First-principles data

When cubic CdAg3 in Pm-3m, no. 221 is calculated with MACE-MPA-0 (machine-learned potential), the polycrystalline longitudinal elastic wave velocity v_l is 3.267 km s⁻¹, the aggregate shear-wave velocity V_S is 1.524 km s⁻¹ and the Debye temperature from elastic wave velocities is 192.5 K.

We ran MACE-MPA-0 (machine-learned potential) on cubic TaRuFeAl in F-43m, no. 216 and found that its polycrystalline longitudinal elastic wave velocity v_l is 6.317 km s⁻¹, its aggregate shear-wave velocity V_S is 3.410 km s⁻¹ and its Debye temperature from elastic wave velocities is 470.4 K.

When tetragonal Fe2Ir2Co2GaSi in P-4m2, no. 115 is calculated with DFT (LDA), the polycrystalline longitudinal elastic wave velocity v_l is 5.284 km s⁻¹, the aggregate shear-wave velocity V_S is 2.413 km s⁻¹ and the Debye temperature from elastic wave velocities is 355.5 K.

We ran DFT-r2SCAN on orthorhombic MnFe in Cmmm, no. 65 (remark: doubtful: it relaxed to a cell whose proportions differ from the given one's by over 8%) and found that its polycrystalline longitudinal elastic wave velocity v_l is 4.980 km s⁻¹, its aggregate shear-wave velocity V_S is 2.797 km s⁻¹ and its Debye temperature from elastic wave velocities is 396.8 K.

When cubic PuAl2 in Fd-3m, no. 227 is calculated with MACE-MPA-0 (machine-learned potential) (remark: not the ground state), the polycrystalline longitudinal elastic wave velocity v_l is 4.186 km s⁻¹, the aggregate shear-wave velocity V_S is 2.378 km s⁻¹ and the Debye temperature from elastic wave velocities is 289.8 K.

We ran PET-OMat-S (machine-learned potential) on La3Hg3Sb4 in I-43d and found that its polycrystalline longitudinal elastic wave velocity v_l is 2.874 km s⁻¹, its aggregate shear-wave velocity V_S is 1.146 km s⁻¹ and its Debye temperature from elastic wave velocities is 125.4 K.

When cubic YbCu2 in Fd-3m, no. 227 is calculated with PET-OMat-S (machine-learned potential), the polycrystalline longitudinal elastic wave velocity v_l is 3.700 km s⁻¹, the aggregate shear-wave velocity V_S is 1.791 km s⁻¹ and the Debye temperature from elastic wave velocities is 236.2 K.

When Pt7Ni in Fm-3m is calculated with MACE-MPA-0 (machine-learned potential), the polycrystalline longitudinal elastic wave velocity v_l is 4.120 km s⁻¹, the aggregate shear-wave velocity V_S is 1.816 km s⁻¹ and the Debye temperature from elastic wave velocities is 246.4 K.

When orthorhombic Sc3Hf2TaCo6 in Cmmm, no. 65 (using the Sc3Hf2TaIr6 cell parameters) is calculated with DFT-PBEsol, the polycrystalline longitudinal elastic wave velocity v_l is 3.922 km s⁻¹, the aggregate shear-wave velocity V_S is 2.079 km s⁻¹ and the Debye temperature from elastic wave velocities is 271.9 K.

We ran DFT (LDA) on cubic Ba3GeO in Pm-3m, no. 221 (using the Ba3SnO cell parameters) and found that its polycrystalline longitudinal elastic wave velocity v_l is 3.698 km s⁻¹, its aggregate shear-wave velocity V_S is 2.195 km s⁻¹ and its Debye temperature from elastic wave velocities is 231.4 K.

We ran rigid-ion Morse (force field) on cubic BaCa3O4 in Pm-3m, no. 221 and found that its polycrystalline longitudinal elastic wave velocity v_l is 5.962 km s⁻¹, its aggregate shear-wave velocity V_S is 3.354 km s⁻¹ and its Debye temperature from elastic wave velocities is 445.1 K.

We ran SevenNet-l3i5 (machine-learned potential) on CrIn12 in Im-3 (remark: not the ground state) and found that its polycrystalline longitudinal elastic wave velocity v_l is 2.446 km s⁻¹, its aggregate shear-wave velocity V_S is 0.548 km s⁻¹ and its Debye temperature from elastic wave velocities is 63.36 K.

We ran DFT-r2SCAN on monoclinic HfMnAu6 in C2/m, no. 12 and found that its polycrystalline longitudinal elastic wave velocity v_l is 3.480 km s⁻¹, its aggregate shear-wave velocity V_S is 1.514 km s⁻¹ and its Debye temperature from elastic wave velocities is 196.0 K.

We ran DFT-PBEsol on rhombohedral CrGaB2O6 in R-3, no. 148 and found that its polycrystalline longitudinal elastic wave velocity v_l is 8.800 km s⁻¹, its aggregate shear-wave velocity V_S is 4.954 km s⁻¹ and its Debye temperature from elastic wave velocities is 801.3 K.

When rock-salt ZnTe in Fm-3m is calculated with MACE-MPA-0 (machine-learned potential), the polycrystalline longitudinal elastic wave velocity v_l is 3.386 km s⁻¹, the aggregate shear-wave velocity V_S is 1.820 km s⁻¹ and the Debye temperature from elastic wave velocities is 210.0 K. In the lab, ZnTe (F-43m) shows a longitudinal speed of sound of 3.8 km/s (298 K). In the lab, ZnTe (phase not stated) shows a Debye temperature of 220 K (calorimetric, T to 0 limit, from fit to heat capacity data).

When orthorhombic FeMn2Si2 in Immm, no. 71 is calculated with DFT-r2SCAN, the polycrystalline longitudinal elastic wave velocity v_l is 6.463 km s⁻¹, the aggregate shear-wave velocity V_S is 3.692 km s⁻¹ and the Debye temperature from elastic wave velocities is 524.8 K.